Simulation summary

At the transition-state theory on ωB97M-V//r²SCAN+rVV10 with a CCSD(T) cluster correction level, the etch step (*Si)SiH2Cl + HF(g) → *SiH + SiH2ClF(g) (HF breaking the last Si-Si back bond) on (111) surface of silicon with one H atop every top-layer Si atom (surface area of 1.15 nm² per cell) (remark: r2SCAN+rVV10 missed its lab check on barriers) shows a log10 of the reaction rate per free site (s⁻¹) from the gas at 1 Torr and 25 °C of -23.8, a log10 of the reaction rate per free site (s⁻¹) from the gas at 1 Torr and 250 °C of -12.5, a log10 of the reaction rate per free site (s⁻¹) from the gas at 1 Torr and 600 °C of -6.4, a log10 of the rate constant (s⁻¹) from the adsorbed state at 25 °C of -17.6 and a log10 of the rate constant (s⁻¹) from the adsorbed state at 250 °C of -5.2.
According to transition-state theory on HSE06-D3(BJ)//r²SCAN+rVV10 with a ωB97M-V cluster correction, the etch step (*O)3SiH + HCl(g) → (*O)2SiHCl + *OH (HCl breaking the Si-O back bond) on α-cristobalite SiO2(101) with 4.9 Si-H per nm² (simulation cell of 1.63 nm²) (remark: r2SCAN+rVV10 missed its lab check on barriers) has a log10 of the reaction rate per free site in s⁻¹ from the gas phase at 1 Torr and 25 °C of -18.3, a log10 of the reaction rate per free site in s⁻¹ from the gas phase at 1 Torr and 250 °C of -9.5, a log10 of the reaction rate per free site in s⁻¹ from the gas phase at 1 Torr and 600 °C of -4.7, a log10 of the rate constant in s⁻¹ for reaction from the adsorbed state at 25 °C of -12.8 and a log10 of the rate constant in s⁻¹ for reaction from the adsorbed state at 250 °C of -2.5.
At the transition-state theory on HSE06-D3(BJ)//r²SCAN+rVV10 level, the reaction Si3H8(g) + H* → Si2H5* + SiH4(g) (exchange with a surface group; the molecule's Si atom gives one of its own H atoms to the leaving group, and takes the surface's) at a surface Ge atom next to Ge on Si(001) surface with a 2×1 surface unit cell and H termination (A = 2.36 nm² per surface cell) (remark: not checked against measurements) shows a log10 of the reaction rate per free site in s⁻¹ from the gas at 1 Torr and 400 °C of -8.2, a log10 of the reaction rate per free site in s⁻¹ from the gas at 1 Torr and 600 °C of -6.0, a log10 of the reaction rate per free site in s⁻¹ from the gas at 1 Torr and 800 °C of -4.6, a log10 of the reaction rate per free site in s⁻¹ from the gas at 1 Torr and 1000 °C of -3.7, a log10 of the rate constant in s⁻¹ from the adsorbed state at 400 °C of -0.8 and a log10 of the rate constant in s⁻¹ from the adsorbed state at 600 °C of 2.2.